{"formula": "ZrGa2Al", "sg": "I-4m2", "xc": "DFT (r2SCAN)", "electronic density of states at the Fermi level N(EF) [per eV per atom]": 0.27}
{"formula": "AlIrRuMn", "sg": "F-43m", "xc": "DFT (r2SCAN)", "electronic density of states at the Fermi level N(EF) [per eV per atom]": 0.49}
{"formula": "RhCrSrP2", "sg": "I-4m2", "xc": "DFT (r2SCAN)", "electronic density of states at the Fermi level N(EF) [per eV per atom]": 0.34}
{"formula": "Pd2CaSr4", "sg": "Ima2", "xc": "DFT (r2SCAN)", "electronic density of states at the Fermi level N(EF) [per eV per atom]": 0.54}
{"formula": "NiSr2O3F", "sg": "I4mm", "xc": "r2SCAN+U", "electronic density of states at the Fermi level N(EF) [per eV per atom]": 0.24}
{"formula": "Al4Pd4Ba3", "sg": "Immm", "xc": "DFT (r2SCAN)", "electronic density of states at the Fermi level N(EF) [per eV per atom]": 0.34}
{"formula": "Ga2MgLa3", "sg": "P4/mmm", "xc": "DFT (r2SCAN)", "electronic density of states at the Fermi level N(EF) [per eV per atom]": 0.63}
{"formula": "Au4Al2Sn", "sg": "R-3m", "xc": "DFT (r2SCAN)", "electronic density of states at the Fermi level N(EF) [per eV per atom]": 0.25}